Simulation summary

According to r2SCAN+U, monoclinic RbNi2GaO6 [#12] has a cell volume per atom of 14.0 Å³/atom.
According to r2SCAN, orthorhombic ScO2 [#71] has a cell volume per atom of 13.3 Å³/atom.
At the r2SCAN+U level, monoclinic Tl2Pb2Cu2GeSiO8 [#4] shows a cell volume per atom of 17.8 Å³/atom.
At the r2SCAN level, Ca2La3Nb3O14 [P1] shows a cell volume per atom of 14.0 Å³/atom.